With RPBE on rescaled rev-vdW-DF2 geometries, we obtain for the Cu_Ta defect 4.6 Å below the Ta(110) surface (remark: the same calculation in rev-vdW-DF2 missed its lab check on pure metals) a substitution energy (Cu taken from solid Cu, Ta returned to solid Ta) of 0.62 eV.

Calculations on substitutional N at the Ru site 4.3 Å below the Al-terminated RuAl(100) surface (optimized geometry has N off its nominal site) with BEEF-vdW on rescaled rev-vdW-DF2 geometries (remark: the same calculation in rev-vdW-DF2 missed its lab check on pure metals) yield a substitution energy (N taken from gaseous NH3 minus 3/2 H2, Ru returned to solid Ru) of 3.22 eV.

Calculations on Ti(0001) with one top-layer Ti atom replaced by Sb with rev-vdW-DF2 (remark: this method missed its lab check on pure metals; magnetic, but relaxed without spin) yield a substitution energy (Sb taken from gaseous SbH3 minus 3/2 H2, Ti returned to solid Ti) of -4.34 eV.

Calculations on C in place of one Si atom in the top plane of the Si-terminated IrSi(011) surface (axes b < a < c) with rev-vdW-DF2 (remark: this method missed its lab check on pure metals) yield a substitution energy (C taken from gaseous CH4 minus 2 H2, Si returned to solid Si) of 3.95 eV and a segregation energy (from the like site 4.5 Å deep, negative if this site is favored) of -1.02 eV.